With GGA-PBEsol, we obtain for dual cation-doped m-ZrO2 (P21/c) with La on 6.25% and Gd on 6.25% of cation sites and charge-compensating vacancies on 3.12% of O sites (stress-free, one quasi-random Zr28La2Gd2O62 cell) (remark: not checked against measurements) a direction-averaged optical permittivity of 5.18.

Calculations on tetragonal Y:ZrO2 (space group P42/nmc) with 6.25% Y on the cation sublattice, 1.56% compensating vacancies on the O sublattice and sequential dopant filling of adjacent cation layers perpendicular to the polar phase's c axis (stress-free, Zr30Y2O63 cell) with GGA-PBEsol yield a direction-averaged optical permittivity of 5.50.

Calculations on monoclinic (P21/c) ZrO2 with Gd on 6.25% of the cation sites, Ti on 3.12% of the cation sites and compensating vacancies on 1.56% of the O sites (stress-free, one quasi-random Zr29Gd2TiO63 cell) with r2SCAN+rVV10 (remark: not checked against measurements) yield a direction-averaged optical permittivity of 4.85.

With HSE, we obtain for P21/c Hf0.5Zr0.5O2 with 6.25% of the cations replaced by Ge and 6.25% by Ti (stress-free, one quasi-random Hf14Zr14Ge2Ti2O64 cell) (remark: not checked against measurements) a direction-averaged optical permittivity of 4.45.